Calculated properties

According to a mean-field microkinetic model on optB88-vdW//rev-vdW-DF2 (worse than guessing on published processes), thermal ALD of CuAl2 on Al/Cu-terminated θ-CuAl2(101) from Cu(hfac)(cod), then AlCl3, then H2 (doses: 10 Pa for 2 s then 100 Pa for 10 s then 100 Pa for 10 s, with 5 s purges, cod: 1,5-cyclooctadiene, hfac: hexafluoroacetylacetonate) (remark: this model missed its lab check; the precursor already loosens a ligand as it lands; the model has no sink for the precursor's carbon, so any that stays limits growth; saturation is unsure, as dense layers rebuild the surface; no growth of CuAl2; that may be false, as this functional puts deposition too far uphill; not yet steady) has a net growth per cycle (GPC) of Al at 300 °C of -0.011 atoms/nm², a net growth per cycle (GPC) of Cu at 300 °C of -0.017 atoms/nm², a net growth per cycle (GPC) of Al at 400 °C of 0.00 atoms/nm² and a net growth per cycle (GPC) of Cu at 400 °C of 0.021 atoms/nm².
According to a mean-field microkinetic model on RPBE//rev-vdW-DF2 (worse than guessing on published processes), thermal ALD of CuAl on Al/Cu-terminated η2-CuAl(001) (axes b < c < a) from Cu(hfac)2, then AlH(CH3)2 (doses: 10 Pa for 2 s then 100 Pa for 10 s, with 5 s purges, hfac: hexafluoroacetylacetonate) (remark: this model missed its lab check; the precursor already loosens a ligand as it lands; the model has no sink for the precursor's carbon, so any that stays limits growth; some by-products' volatility is assumed; saturation is unsure, as dense layers rebuild the surface; no growth of CuAl, with solid Al2O3 favoured; that may be false, as this functional puts deposition too far uphill; the co-reactant alone keeps depositing its own metal; not yet steady) has a net growth per cycle (GPC) of Al at 200 °C of 0.21 atoms/nm² and a net growth per cycle (GPC) of Cu at 200 °C of 0.00 atoms/nm².
According to a mean-field microkinetic model on rev-vdW-DF2 (worse than guessing on published processes), three-step thermal ALD of Ni2Al3 with Ni(CH2CHCH2)2, Al(CH3)2Cl and H2 pulses, in that order, on Al-terminated Ni2Al3(10-11) (doses: 10 Pa for 2 s then 100 Pa for 10 s then 100 Pa for 10 s, with 5 s purges) (remark: this model missed its lab check; growth from the precursor alone may be false; the precursor already loosens a ligand as it lands; the model has no sink for the precursor's carbon, so any that stays limits growth; self-limited growth, with solid C favoured) has a net growth per cycle (GPC) of Al at 300 °C of 1.0 atoms/nm² and a net growth per cycle (GPC) of Ni at 300 °C of 0.81 atoms/nm².